Simulation summary

Compound, Space group, Method, Result
SrLaFeO4, I4mm, r2SCAN with spin-orbit coupling in second variation, orbital moment of the most magnetic atom in r2SCAN 0.015 μB
NiFe2F6, C2/m, r2SCAN+U, energy of formation -2.4 eV/atom
Ni3CoO4, Pm-3m, r2SCAN, energy of formation -1.1 eV/atom
Cd2B2O5, C2, r2SCAN, energy of formation -2.0 eV/atom